Calculated properties

| formula | space group | system | method | result | expt. |
|---|---|---|---|---|---|
| VZrPtS6 | P3m1, #156 | - | rev-vdW-DF2 | ρ 5.048 g/cm3; average nearest-neighbor distance ⟨d_NN⟩ 2.449 Å; a 3.515 Å; c lattice constant 16.28 Å; mean distance between the vanadium site and the 6 closest atoms 2.420 Å | - |
| PbH3BrClF | Pnma | at 4 GPa | r2SCAN+D3(BJ) | ρ 5.205 g/cm3; average nearest-neighbor distance ⟨d_NN⟩ 1.914 Å; shortest H–neighbor distance in the first coordination shell 1.727 Å; maximum first-shell bond length around hydrogen 1.729 Å; volumetric change -25.27 % | - |
| Ru7Ni | Pmmm, #47 | - | PBEsol | ρ 12.18 g/cm3; average nearest-neighbor distance ⟨d_NN⟩ 2.621 Å; a 2.651 Å; b lattice parameter 5.273 Å; c lattice constant 7.470 Å; mean distance between the ruthenium site and the 8 closest atoms 2.639 Å | - |
| Mn2IrCo2CuAl2 | I222, #23 | - | PBEsol | ρ 9.228 g/cm3; average nearest-neighbor distance ⟨d_NN⟩ 2.483 Å; a 5.752 Å; b lattice parameter 5.803 Å; c lattice constant 11.59 Å | - |
| Li3Cu7 | C2/m, #12 | - | r2SCAN | ρ 6.586 g/cm3; average nearest-neighbor distance ⟨d_NN⟩ 2.511 Å; a 12.94 Å; b lattice parameter 3.616 Å; c lattice constant 5.084 Å; conventional unit cell angle β 99.07 degrees | - |
| Ga3AuO6 | P-1 | - | PBEsol | ρ 7.637 g/cm3; average nearest-neighbor distance ⟨d_NN⟩ 1.903 Å; a 3.083 Å; b lattice parameter 5.194 Å; c lattice constant 7.053 Å; Ga-site bond distance averaged over the first neighbor shell 2.172 Å | - |
| SrNiGa2 | Cmcm | - | r2SCAN | ρ 5.829 g/cm3; average nearest-neighbor distance ⟨d_NN⟩ 2.625 Å; a 4.391 Å; b lattice parameter 17.03 Å; c lattice constant 4.356 Å; Ga-site bond distance averaged over the first neighbor shell 2.499 Å | - |
| Li8Cu | I4/mmm, #139 | +1% biaxial strain in the (100) plane | r2SCAN | ρ 1.228 g/cm3; average nearest-neighbor distance ⟨d_NN⟩ 2.761 Å; shortest Cu–neighbor distance in the first coordination shell 2.792 Å | - |
| NbNi3Ge2 | P63/mmc | - | r2SCAN | ρ 8.931 g/cm3; average nearest-neighbor distance ⟨d_NN⟩ 2.434 Å; a 4.013 Å; c lattice constant 11.05 Å; mean distance between the niobium site and the 14 closest atoms 2.759 Å | - |
| beta-O | R-3m | -2% biaxial strain in the (0001) plane | HSE06+D3 | ρ 1.440 g/cm3; strain perpendicular to the (0001) plane 0.802 % | unstrained O2 (β, R-3m): density = 1.495 g/cm³ (crystallographic) |
| Sr2CoAl2O6 | C2/m, #12 | - | r2SCAN | ρ 4.325 g/cm3; average nearest-neighbor distance ⟨d_NN⟩ 1.873 Å; a 9.375 Å; b lattice parameter 5.743 Å; c lattice constant 6.025 Å; conventional unit cell angle β 114.6 degrees | - |
| Zr2Au2C | R-3m, #166 | - | r2SCAN | ρ 11.18 g/cm3; average nearest-neighbor distance ⟨d_NN⟩ 2.533 Å; a 3.354 Å; c lattice constant 26.91 Å; mean distance between the zirconium site and the 3 closest atoms 2.308 Å | - |
| TiNi5 | C2/m, #12 | - | r2SCAN | ρ 8.526 g/cm3; average nearest-neighbor distance ⟨d_NN⟩ 2.469 Å; a 7.936 Å; b lattice parameter 3.530 Å; c lattice constant 5.009 Å; conventional unit cell angle β 108.7 degrees | - |
| SrCu3InS4 | Ama2, #40 | - | r2SCAN | ρ 4.757 g/cm3; average nearest-neighbor distance ⟨d_NN⟩ 2.396 Å; a 10.43 Å; b lattice parameter 10.54 Å; c lattice constant 6.621 Å; mean distance between the strontium site and the 16 closest atoms 3.413 Å | - |
| CuHg2AlSe4 | I-42m, #121 | - | r2SCAN | ρ 6.610 g/cm3; average nearest-neighbor distance ⟨d_NN⟩ 2.483 Å; a 5.832 Å; c lattice constant 11.93 Å; mean distance between the copper site and the 4 closest atoms 2.438 Å | - |
| B13O2 | R-3m, #166 | - | r2SCAN | ρ 2.588 g/cm3; average nearest-neighbor distance ⟨d_NN⟩ 1.644 Å; a 5.463 Å; c lattice constant 12.85 Å; mean distance between the oxygen site and the 4 closest atoms 1.633 Å | a = 5.37, c = 12.31 Å |
| Sr2YScCu4Zn4 | C2/m, #12 | - | r2SCAN | ρ 5.552 g/cm3; average nearest-neighbor distance ⟨d_NN⟩ 2.692 Å; a 16.74 Å; b lattice parameter 4.366 Å; c lattice constant 7.563 Å; conventional unit cell angle β 116.8 degrees | - |
| Co3Ni | I4/mmm, #139 | - | PBEsol | ρ 9.424 g/cm3; average nearest-neighbor distance ⟨d_NN⟩ 2.439 Å; a 3.471 Å; c lattice constant 13.78 Å; mean distance between the cobalt site and the 12 closest atoms 2.448 Å | - |
| Au2Zn3Ga3 | R32, #155 | - | PBEsol | ρ 10.57 g/cm3; average nearest-neighbor distance ⟨d_NN⟩ 2.575 Å; a 7.088 Å; c lattice constant 8.658 Å; mean distance between the gold site and the 12 closest atoms 2.800 Å | - |
| B3AlP4 | Amm2 | - | r2SCAN | ρ 2.746 g/cm3; average nearest-neighbor distance ⟨d_NN⟩ 2.026 Å; a 3.355 Å; b lattice parameter 6.812 Å; c lattice constant 9.702 Å; mean distance between the phosphorus site and the 4 closest atoms 2.084 Å | - |
| Ni | - | +1.5% biaxial strain in the (110) plane | PBEsol | ρ 9.216 g/cm3; average nearest-neighbor distance ⟨d_NN⟩ 2.423 Å; shortest Ni–neighbor distance in the first coordination shell 2.423 Å; maximum first-shell bond length around nickel 2.484 Å; strain perpendicular to the (110) plane -0.988 % | unstrained Ni (Fm-3m): density = 8.902 g/cm³ (99.95% pure) |
| Ta2Nb3Ti2 | R-3m | - | r2SCAN | ρ 9.873 g/cm3; average nearest-neighbor distance ⟨d_NN⟩ 2.814 Å; a 4.628 Å; c lattice constant 20.03 Å; mean distance between the niobium site and the 8 closest atoms 2.844 Å | - |
| Co6BSnPb | P4/nmm | - | PBEsol | ρ 10.79 g/cm3; average nearest-neighbor distance ⟨d_NN⟩ 2.106 Å; a 5.315 Å; c lattice constant 7.522 Å | - |
| VO2 | Pbcn, #60 | - | r2SCAN | ρ 4.723 g/cm3; average nearest-neighbor distance ⟨d_NN⟩ 1.827 Å; a 4.463 Å; b lattice parameter 5.376 Å; c lattice constant 4.862 Å; mean distance between the vanadium site and the 6 closest atoms 1.934 Å | VO2 (P21/c): density = 4.65 g/cm³ |
| Ba2Na2Te2Se | C2/m, #12 | - | HSE06 | ρ 4.103 g/cm3; average nearest-neighbor distance ⟨d_NN⟩ 3.009 Å; a 16.17 Å; b lattice parameter 4.941 Å; c lattice constant 7.111 Å; conventional unit cell angle β 111.1 degrees | - |
| Ti2Si5C5Sn2 | R3m | - | r2SCAN | ρ 4.362 g/cm3; average nearest-neighbor distance ⟨d_NN⟩ 2.016 Å; a 3.204 Å; c lattice constant 68.56 Å; mean distance between the titanium site and the 4 closest atoms 2.666 Å | - |
| Fe2Ga | P-3m1, #164 | - | r2SCAN | ρ 8.105 g/cm3; average nearest-neighbor distance ⟨d_NN⟩ 2.491 Å; a 4.094 Å; c lattice constant 2.560 Å; mean distance between the gallium site and the 14 closest atoms 2.685 Å | - |
| Nb2MoO8 | Cmm2 | - | r2SCAN | ρ 4.418 g/cm3; average nearest-neighbor distance ⟨d_NN⟩ 1.842 Å; a 3.778 Å; b lattice parameter 20.61 Å; c lattice constant 3.957 Å; mean distance between the niobium site and the 5 closest atoms 1.962 Å | - |
| Ba2FePtO6 | Fm-3m | - | r2SCAN | ρ 7.914 g/cm3; average nearest-neighbor distance ⟨d_NN⟩ 2.177 Å; a 8.050 Å; mean distance between the barium site and the 3 closest atoms 2.846 Å | - |
| Sr2ErPt4Al3 | P-4m2, #115 | - | PBEsol | ρ 9.608 g/cm3; average nearest-neighbor distance ⟨d_NN⟩ 2.722 Å; a 4.408 Å; c lattice constant 10.71 Å; Al-site bond distance averaged over the first neighbor shell 2.699 Å | - |
| Ba2Pd3Bi3 | Immm, #71 | - | r2SCAN | ρ 8.798 g/cm3; average nearest-neighbor distance ⟨d_NN⟩ 2.954 Å; a 4.790 Å; b lattice parameter 4.870 Å; c lattice constant 39.51 Å; Bi-site bond distance averaged over the first neighbor shell 2.857 Å | - |
| WReSeTe3 | P3m1, #156 | - | rev-vdW-DF2 | ρ 9.615 g/cm3; average nearest-neighbor distance ⟨d_NN⟩ 2.678 Å; a 3.478 Å; mean distance between the rhenium site and the 6 closest atoms 2.703 Å | - |